{"formula": "potassium hexabromoselenate(IV) (K₂SeBr₆)", "sg": "Fm3̄m", "xc": "r²SCAN", "mean electron effective mass [electron masses]": 0.36}
{"formula": "C₅Si₄Zr", "sg": "R3m", "xc": "PBE", "mean electron effective mass [electron masses]": 0.77}
{"formula": "In2SeS", "sg": "P-6m2", "xc": "PBE+D3", "mean electron effective mass [electron masses]": 0.09}
{"formula": "GeMgN₄SiSn", "sg": "Cm", "case": "under biaxial strain of +2% in the (001) plane", "xc": "r²SCAN", "mean electron effective mass [electron masses]": 0.64}